compound; symmetry; case; method; remark; result
ordered Ge0.9Si0.1; R3m; neutral H interstitial, 40-atom cell, Si-rich; PET-OMAD-S (machine-learned potential); -; energy of formation 1.16 eV
NiAl5; P2/m; (001) surface, 19.4 Å film; GGA-PBEsol; doubtful: the cells may differ in a second way, such as a distortion that only some of them made, so their differences needn't come from the stated change; density of states N(E) averaged over approximately E_F ± 0.2 eV 0.392 states/eV per atom
IrPd2NiGe2; P-4m2; neutral Ge-on-Ir antisite defect, 24-atom cell, from the pure elements; MACE-MPA-0 (machine-learned potential); -; energy of formation 1.09 eV
Ti2NbN3; I4/mmm; -; r²SCAN; -; density of states N(E) averaged over approximately E_F ± 0.4 eV 0.423 states/eV per atom